Simulation summary

With r²SCAN+rVV10, we obtain for the reaction WCl5 → WCl4* + Cl* on amorphous SiO2 with 4.1 OH per nm² (1.45 nm² cell) (remark: one patch of a glass that a learned potential made; the slab has a lower form) a q_Bader of the reacting Si atom at the transition state of 3.24 e, a q_Bader of the reacting O atom at the transition state of -1.52 e, a q_Bader of the reacting W atom at the transition state of 2.34 e and a q_Bader of the reacting Cl atom at the transition state of -0.58 e.

With r²SCAN+rVV10, we obtain for the reaction NH2* + OctPO3H2 → C8H18O3P* + NH3 (OctPO3H2 = octylphosphonic acid) on a-Si3N4 slab terminated by NH2 (4.3 nm⁻²) and NH (4.3 nm⁻²) (surface cell area 2.33 nm²) (remark: one patch of a glass that a learned potential made; the slab has a lower form) a q_Bader of the reacting Si atom at the transition state of 3.15 e, a q_Bader of the reacting N atom at the transition state of -1.43 e, a q_Bader of the reacting O atom at the transition state of -1.57 e and a q_Bader of the reacting H atom at the transition state of 0.46 e.